Calculated properties

Within DFT-r2SCAN, SnV<sub>2</sub>O<sub>6</sub> [P4<sub>2</sub>/mnm] (temperature: 300) (remark: without scattering by spins) is found to have a lattice thermal conductivity along the most conductive direction at 300 K (BTE, r2SCAN) of 6.28 W m-1 K-1, a κ<sub>L</sub> (avg., isotopically pure, 300 K, r2SCAN-BTE) of 6.22 W m-1 K-1, an aa component of the lattice thermal conductivity tensor at 300 K (BTE with r2SCAN force constants) of 6.28 W m-1 K-1, a b-axis lattice thermal conductivity at 300 K from the Boltzmann transport equation with r2SCAN of 6.28 W m-1 K-1 and a lattice thermal conductivity along the c axis at 300 K (BTE, r2SCAN) of 5.88 W m-1 K-1.

MgCuSn [F-43m] was studied in DFT-PBEsol, where its formation energy per atom equals -0.2 eV per atom.

Within DFT-r2SCAN, monoclinic HfF<sub>4</sub> is found to have a formation energy per atom of -4.1 eV per atom. As measured, it has a formation enthalpy of -461.4 kcal/mol (monoclinic, 298 K).

Within r²SCAN+U, ScMo<sub>2</sub>O<sub>6</sub> [P2<sub>1</sub>] is found to have a density ρ of 5.28 g/cm3 and a ΔE vs. competing phases of 33 meV per atom.

Within DFT-PBEsol, a Ta<sub>2</sub>NiAs(11-2) slab [P2<sub>1</sub>/m] (spin-unpolarized) is found to have a surface energy σ of 2.0 J m-2.

ν-DyBO<sub>3</sub> (gap: HSE06, wavelength: 589, thickness: 500) was studied in DFT-r2SCAN (remark: 4f levels left out), where its computed Kane parameter E<sub>p</sub> for the transition across the lowest direct bandgap equals 0.20 eV.

Within r²SCANh, AgGaGeSe<sub>4</sub> [I-4] is found to have a formation energy per atom of -0.5 eV per atom.

Within DFT-r2SCAN, an YGa<sub>3</sub>N<sub>4</sub>(010) slab [Cm] is found to have a valence band maximum below the vacuum level of 4.4 eV.

Within DFT-r2SCAN, an AcMg<sub>2</sub>Cu(041) slab [Cmcm] is found to have a surface energy σ of 0.9 J m-2.

Within DFT-r2SCAN, RuPt3 [P4/mmm] is found to have a net magnetization of 0.0 μB/atom.

Within DFT-r2SCAN, La<sub>4</sub>IrAl [F-43m] is found to have a density ρ of 7.26 g/cm3, a ΔE vs. competing phases of 4 meV per atom, an energy of cohesion of 4.92 eV per atom and an electronic density of states at the Fermi level N(E<sub>F</sub>) of 0.98 per eV per atom.

Within phonons alone in r²SCAN, at 300 K, Sc<sub>2</sub>NiP [Amm2] is found to have an electronic mean free path ℓ at T = 300 K of 4.68 nm and a resistivity due to phonon scattering at 300 K, calculated with the r2SCAN functional and any correction for spin-orbit interaction of 47.69 uOhm cm.